Simulation summary

r2SCAN+rVV10 predicts that amorphous 68.4SiO₂·18.4Al₂O₃·13.2P₂O₅ (remark: a learned potential made the glass) has a Cahill-Pohl minimum thermal conductivity at 300 K of 1.0 W/(m K), a Cahill-Pohl minimum thermal conductivity at high temperature of 1.2 W/(m K), a longitudinal speed of sound of 5.72 km/s and a transverse speed of sound of 3.38 km/s.
r2SCAN+rVV10 predicts that amorphous 70.6ZnO·17.6In₂O₃·11.8WO₃ (remark: a learned potential made the glass) has a Cahill-Pohl minimum thermal conductivity at 300 K of 0.87 W/(m K), a Cahill-Pohl minimum thermal conductivity at high temperature of 0.96 W/(m K), a longitudinal speed of sound of 4.74 km/s and a transverse speed of sound of 2.34 km/s.
r2SCAN+rVV10 gives amorphous Si77Zr23 oxide (remark: a learned potential made the glass) a Cahill-Pohl minimum thermal conductivity at 300 K of 0.97 W/(m K), a Cahill-Pohl minimum thermal conductivity at high temperature of 1.1 W/(m K), a longitudinal speed of sound of 5.42 km/s and a transverse speed of sound of 3.13 km/s.
r2SCAN+rVV10 predicts that a-Ge₃₁Se₆₉ (remark: a learned potential made the glass; its conductivities tend to be high) has a Cahill-Pohl minimum thermal conductivity at 300 K of 0.26 W/(m K), a Cahill-Pohl minimum thermal conductivity at high temperature of 0.26 W/(m K), a longitudinal speed of sound of 2.19 km/s and a transverse speed of sound of 1.21 km/s.